Computed values

| compound | space group | theory | theoretical least direct gap [eV] | theoretical band gap with spin-orbit coupling [eV] | theoretical least direct gap with spin-orbit coupling [eV] |
|---|---|---|---|---|---|
| orthorhombic BeMgTe₂ | Pmn2₁ | hybrid DFT (HSE06) | 2.72 | 2.48 | 2.48 |